Calculations on a nanosheet of GeBiSbSe4 with PBE yield an electron affinity of 4.77 eV.

With PET-OMat-S (machine-learned potential), we obtain for Li2TaOsO6 (space group R3) a volume of 10.6 Å³/atom.

Experiment gives CaF2 (fluorite, Fm-3m) a smallest direct gap of 11.7 eV (single crystal, Γ15-Γ1 interband transition, above exciton peak, reflection spectra). Calculations on cotunnite-type calcium fluoride with r²SCAN yield a theoretical smallest direct gap of 8.238 eV.

In the lab, unstrained ZnS (phase not stated) shows a hole mass of 0.57 m_e (weighted average). Calculations on 8H-ZnS (space group P63mc) (+1.6% biaxial strain in the (0001) plane) with LDA yield a hole mass (harmonic mean over directions) of 0.366 m_e.